DFT results

La₅Cu₄P₄O₄Cl₂ (I4/mmm) / r2SCAN meta-GGA / Re(ε) at 633 nm: 9.9 / ε″(633 nm): 2.7
Y₃Ga₅ (Cmcm) / r2SCAN meta-GGA / Re(ε) at 633 nm: -0.41 / ε″(633 nm): 16
Hf₅IrZn₄ (P4/mmm) / r2SCAN meta-GGA / Re(ε) at 633 nm: 2.8 / ε″(633 nm): 27
MgIn₂Ga₃ (C2/c) / r2SCAN meta-GGA / Re(ε) at 633 nm: -40 / ε″(633 nm): 23
Ag2Au3Zn2 (Immm) / r2SCAN meta-GGA / Re(ε) at 633 nm: -15 / ε″(633 nm): 11
LaPt₂GaGe (P4/nmm) / r2SCAN meta-GGA / Re(ε) at 633 nm: -1.9 / ε″(633 nm): 12
CeIrGeH (P-6m2) / r2SCAN meta-GGA / Re(ε) at 633 nm: -5.5 / ε″(633 nm): 18
MgNbPd₆ (P4/mmm) / r2SCAN meta-GGA / Re(ε) at 633 nm: 2.5 / ε″(633 nm): 39
La8PdGa2 (C2/m) / r2SCAN meta-GGA / Re(ε) at 633 nm: -8.1 / ε″(633 nm): 25
Ba₂SrSbO₆ (Fm3̄m) / r2SCAN meta-GGA / Re(ε) at 633 nm: 2.5 / ε″(633 nm): 0.33
RhTiTe₄ (C2/m) / r²SCAN+rVV10 / Re(ε) at 633 nm: 7.1 / ε″(633 nm): 16
Ba2Au7Ga2 (C2/m) / r2SCAN meta-GGA / Re(ε) at 633 nm: -2.4 / ε″(633 nm): 16
Mg₅Pt₄Au (P4/mmm) / r2SCAN meta-GGA / Re(ε) at 633 nm: -13 / ε″(633 nm): 17
Mg₂Pt₃Ge (R3̄m) / r2SCAN meta-GGA / Re(ε) at 633 nm: -5.0 / ε″(633 nm): 22
SbTeSe3 (P21/m) / r²SCAN+rVV10 / Re(ε) at 633 nm: 17 / ε″(633 nm): 7.4
MgRuSn₄ (I4/mcm) / r2SCAN meta-GGA / Re(ε) at 633 nm: 9.7 / ε″(633 nm): 29
Cu6Ag (I4/mmm) / r2SCAN meta-GGA / Re(ε) at 633 nm: -11 / ε″(633 nm): 7.5
FeCoRhPt (I4̄m2) / r2SCAN meta-GGA / Re(ε) at 633 nm: -1.8 / ε″(633 nm): 31
Ca₂Ni₃PtSn₄ (P4̄m2) / r2SCAN meta-GGA / Re(ε) at 633 nm: -6.9 / ε″(633 nm): 11
BaZn₂Al₃ (P6/mmm) / r2SCAN meta-GGA / Re(ε) at 633 nm: -9.2 / ε″(633 nm): 32
Y₂Ni₂Ir₅ (R3̄m) / r2SCAN meta-GGA / Re(ε) at 633 nm: -8.7 / ε″(633 nm): 30
Ti₄CoNi (P4/mmm) / r2SCAN meta-GGA / Re(ε) at 633 nm: 1.8 / ε″(633 nm): 25
VP₃ (Imm2) / r2SCAN meta-GGA / Re(ε) at 633 nm: 23 / ε″(633 nm): 15
HfZrNiRh (F4̄3m) / r2SCAN meta-GGA / Re(ε) at 633 nm: -4.1 / ε″(633 nm): 8.5